diamond cubic Si (Fd-3m), interstitial Cu, charge 0, spin 1/2, about Td symmetry, nucleus: Si with 4 Si at 2.35 to 2.36 Å, 4.78 Å from the atom with the most spin, mean of 4 alike; HSE (remark: probably depends on the cell's size; the isotropic part lacks core polarization); ²⁹Si principal hyperfine coupling constant (smallest in magnitude) -64.4 MHz; median-magnitude eigenvalue of A(²⁹Si) -64.4 MHz; ²⁹Si HF tensor principal value Aii (largest in magnitude) -70.7 MHz
beta-Si3N4, Hf_Si-C_Si complex, charge -3, spin 1/2, about C1 symmetry, nucleus: Si with 4 N at 1.77 to 1.91 Å and 1 C at 1.93 Å, 1.93 Å from the atom with the most spin; HSE (remark: the isotropic part lacks core polarization); ²⁹Si principal hyperfine coupling constant (smallest in magnitude) 15.2 MHz; median-magnitude eigenvalue of A(²⁹Si) 17.8 MHz; ²⁹Si HF tensor principal value Aii (largest in magnitude) 20.5 MHz
4H-SiC (No. 186), Ta_Si, 4H polytype, charge 0, spin 1/2, on the quasi-cubic site of Si, about C1 symmetry, nucleus: Si with 4 C at 1.85 to 1.89 Å, 3.15 Å from the atom with the most spin, mean of 2 alike; HSE (remark: not fully relaxed; the isotropic part lacks core polarization); ²⁹Si principal hyperfine coupling constant (smallest in magnitude) -50.5 MHz; median-magnitude eigenvalue of A(²⁹Si) -50.9 MHz; ²⁹Si HF tensor principal value Aii (largest in magnitude) -58.7 MHz
low quartz (SiO2), K_i-C_O complex, charge +1, spin 1, about C1 symmetry, nucleus: Si with 3 O at 1.61 to 1.63 Å and 1 C at 1.82 Å, 1.82 Å from the atom with the most spin; HSE (remark: the isotropic part lacks core polarization); ²⁹Si principal hyperfine coupling constant (smallest in magnitude) 29.8 MHz; median-magnitude eigenvalue of A(²⁹Si) 32.8 MHz; ²⁹Si HF tensor principal value Aii (largest in magnitude) 36.3 MHz